Compound; Space group; Case; Method; Remark; Result
Al4Ga2PdY; P4/mmm, #123; -; SCAN+rVV10; -; electronic density of states near the Fermi level (within about 0.2 eV) 0.181 states/eV per atom
SnSTe; I212121, #24; ε_[100] = -2%, uniaxial; HSE06; -; atomic volume 35.5 A^3/atom
BaCdPt2O6; Amm2; -; r2SCAN; -; ΔE_f -1.22 eV/atom
MgY3C; Pm-3m; -; SevenNet-0 (machine-learned potential); -; atomic volume 24.7 A^3/atom
Pd2HfMg; Fm-3m, #225; +3% biaxial strain in (111), no Poisson relaxation; LAK; -; "electronic density of states near the Fermi level (within about 0.2 eV) 0.572 states/eV per atom; mean carrier speed at the Fermi energy 6.237 10⁵ m/s; strain energy 26.02 meV atom⁻¹; average in-plane normal stress (+ tensile, − compressive) 7.236 GPa"
Ag2MgGeS4; P-42m, #111; -; PBEsol; -; bulk modulus B 66 GPa
W4S6TeSe; Cm, #8; -; RPA@r²SCAN; -; energy relative to the composition-weighted average of W2S3Se and W2S3Te in their Pm forms 1.946 meV atom⁻¹
Al4P3As; R3m, #160; -0.5% equibiaxial strain in (0001); PBEsol+D3(BJ); -; calculated minimum direct band gap 2.126 eV
LiHF2; R-3m, #166; -; r2SCAN; doubtful: two programs disagree under PBEsol; ε_s 10.7
Fe2Pt3Ni; C2/m; -; PET-OMat-S (machine-learned potential); -; ΔE_f -0.22 eV/atom
BiSCl; P3m1, #156; -; SevenNet-0+D3(BJ) (machine-learned potential); -; minimum optical phonon frequency ω_min at the Γ point (imaginary modes negative) 87.58 1/cm
CuCoLa2C; P4/mmm, #123; -; r²SCAN+rVV10; -; electronic density of states near the Fermi level (within about 0.2 eV) 0.474 states/eV per atom
ZnCa3N2O; P4/mmm, #123; -; WC; -; hole conductivity effective mass (directional harmonic mean) 0.668 m_0
Ti2Ba3O7; Fmm2, #42; ε_[010] = -0.75%, uniaxial; SevenNet-0 (machine-learned potential); -; atomic volume 15.0 A^3/atom
Sc2SrO4; Ama2, #40; +0.5% equibiaxial strain in (010); rigid-ion Morse (force field); -; atomic volume 18.4 A^3/atom
AlCuTa; P4/nmm, #129; -; r2SCAN; -; "D_calc 9.807 g/cm3; average nearest-neighbor distance 2.636 Å; lattice parameter a 3.300 Å; cell length c 8.441 Å; average nearest-neighbor distance at the 10-coordinate Cu site 2.683 Å"